According to r²SCAN, Mo₂ZnO₇ (#148) has a magnetic moment per atom of 0.00 Bohr magnetons per atom.

At the r²SCAN level, Ba3WInP4 (P6322) shows a magnetic moment per atom of 0.00 Bohr magnetons per atom.

At the r²SCAN level, CoMn₂Y (#62) shows a density of 6.10 g cm⁻³, an energy relative to competing phases of 120 meV/atom, a cohesive energy of the solid of 3.88 eV per atom and a density of states at the Fermi level of 0.65 per eV per atom.

At the r²SCAN level, a CsMgB₃F₁₂(011̄2) slab (#148) shows a surface energy γ of 0.16 J/m².

According to the RPA on the volume (on r²SCAN's orbitals), HfLa₂O₅ (#36) has a V_0 (RPA) of 14.15 Å^3/atom.

At the r²SCAN level, Co4Ni (I4/m) shows a bulk modulus B of 215 GPa.

At the r²SCAN+rVV10 level, Ti₄CO₂ (#160) shows a formation energy per atom of -1.91 eV per atom.

According to r²SCAN, In₂Pt₅Ba (#38) has a density of 13.71 g cm⁻³, an energy relative to competing phases of 53 meV/atom, a cohesive energy of the solid of 5.04 eV per atom and a density of states at the Fermi level of 0.39 per eV per atom.

At the r²SCAN level, Ba₂GeSiP₄ (#2) shows a calculated band gap of 0.21 eV.

At the r²SCAN+rVV10 level, FeLiSe₂ (#1) shows a bulk modulus B of 39 GPa.

At the r²SCAN level, Ga₅BaSi₃ (#12) shows a density of 4.84 g cm⁻³, an energy relative to competing phases of 49 meV/atom, a cohesive energy of the solid of 3.59 eV per atom and a density of states at the Fermi level of 0.18 per eV per atom.

According to r²SCAN+rVV10, MoNbGaO₇ (#8) (NSP calculation) has a density of 4.78 g cm⁻³ and a cohesive energy of the solid of 5.89 eV per atom.